Calculated properties

Compound, Symmetry, System, Theory, Computed minimum direct band gap [eV]
triclinic VMoO₅F, P1, -, HSE06 hybrid DFT, 3.47
monoclinic Sr₂La₂O₅, P2₁/m, -, r2SCAN meta-GGA, 3.67
FeRuO4, Pnc2, -, HSE06 hybrid DFT, 1.47
trigonal Zn₃MoO₆, P31m, -, HSE06 hybrid DFT, 4.45
orthorhombic SrInO₂(NO₂), Pmmn, -, r2SCAN meta-GGA, 1.84
orthorhombic Ca₂MgO₃, Cmcm, spin-unpolarized, r2SCAN meta-GGA, 4.68
CaFeScO4, P4122, -, r²SCAN+U, 3.03
monoclinic Cs₃MgInSn₃, P2₁/m, spin-unpolarized, r2SCAN meta-GGA, 1.20